DFT results

Q: What does r2SCAN give for γ-ZrH [P42/mmc] (+0.8% biaxial strain in the (001) plane) (remark: doubtful)?
A: The density of states within about 0.2 eV of the Fermi level is 0.438 states/eV per atom and the mean Fermi velocity is 3.466 10⁵ m/s.

Q: What does HSE06 give for Ba2MnB2O6 [C2/m] (ferromagnetic (110) sheets with alternating magnetization)?
A: The largest spin moment on one atom is 4.596 μB.